DFT results

crystal; space group; functional; mean distance from In to its 16 nearest neighbours [Å]
Mg3InPt4Zn4; Pmm2; PBEsol; 3.065